compound  space group  system  method  remark  result
TiN  Fm-3m  cleavage through a sheet of F on N sites in the (100) plane, 2.79 F per nm² or 1 per 4 primitive cells of the plane, neutral cell, cut between atomic planes 2.12 Å apart, with Ti and N outermost on both sides, with F on the relaxed surface after cleaving  DFT (r2SCAN)  -  q_Bader(F) -0.87 e; shortest F-Ti interatomic distance 2.386 Å; height of fluorine relative to the outermost substrate atom 0.82 Å
amorphous HfO2 surface at a coverage of 6.7 F atoms per nm²  -  F atom (bonded to Hf of the surface) of reacted HF (split into F (on Hf) and H (on O)), coverage 0.84 per nm²  r2SCAN on r2SCAN+rVV10 geometries  one small patch, and a learned potential made the glass; the surface is metastable, as it has a lower form; other products may be lower  ground-state Bader charge of F -0.71 e; final-state partial charge on F from Bader analysis, including the charge of the core hole 0.04 e; adsorbate Bader electron gain in the core-hole state (overstates charge transfer) 0.25
clean wz-ZnO(10-10) surface  -  F atom (in F5W; bonded to W; F-W 1.83 Å; one of 3 alike) of the adsorbed product of the step WF6 → WF5* + F*, coverage 0.75 per nm²  r2SCAN on r2SCAN+rVV10 geometries  the product may have lower forms; less sure, as electrons probably drifted into a level that the hole pulls down  final-state partial charge on F from Bader analysis, including the charge of the core hole 0.06 e; adsorbate Bader electron gain in the core-hole state (overstates charge transfer) 0.35
hydroxylated MgO(111), with 13.1 bridging OH per nm²  -  F atom (bonded to W; one of 6 alike) of intact adsorbed WF6, coverage 1.09 per nm²  r2SCAN on r2SCAN+rVV10 geometries  at best metastable, as a reacted form is lower; a bond of the surface opens; less sure, as electrons probably drifted into a level that the hole pulls down  final-state partial charge on F from Bader analysis, including the charge of the core hole 0.06 e; adsorbate Bader electron gain in the core-hole state (overstates charge transfer) 0.31
clean α-Al2O3(1-102) surface  -  F atom (bonded to Al of the surface; accepting an H bond from O) of reacted HF (split into F (on Al) and H (on O)), coverage 0.82 per nm²  r2SCAN on r2SCAN+rVV10 geometries  other products may be lower  ground-state Bader charge of F -0.86 e; final-state partial charge on F from Bader analysis, including the charge of the core hole -0.01 e; adsorbate Bader electron gain in the core-hole state (overstates charge transfer) 0.15
Ta5N6 (tantalum nitride)  No. 193  F bound to the N vacancy, F next to 4 Ta and 4 N  DFT (r2SCAN)  the real crystal is probably full of vacancies, unlike this ideal one  q_Bader(F) -0.80 e; fluorine atomic volume V from Bader partitioning 9.4 Å3
bare C54-TiSi2(001)  -  F atom (in CF; bonded to C) of reacted CF2 (split into CF (on Si and Ti) and F (on Ti)), coverage 0.64 per nm²  r2SCAN on r2SCAN+rVV10 geometries  the thin slab distorts; the surface is metastable, as it has a lower form; other products may be lower  ground-state Bader charge of F -0.66 e; final-state partial charge on F from Bader analysis, including the charge of the core hole 0.00 e; adsorbate Bader electron gain in the core-hole state (overstates charge transfer) 0.67
monoclinic ZrO2(-111) hydroxylated to 4.5 bridged OH groups/nm²  -  F atom (bonded to Zr of the surface) of reacted CF2 (split into CHFO (with OH from the slab, on Zr) and F (on Zr)), coverage 0.75 per nm²  r2SCAN on r2SCAN+rVV10 geometries  other products may be lower  ground-state Bader charge of F -0.75 e; final-state partial charge on F from Bader analysis, including the charge of the core hole 0.00 e; adsorbate Bader electron gain in the core-hole state (overstates charge transfer) 0.27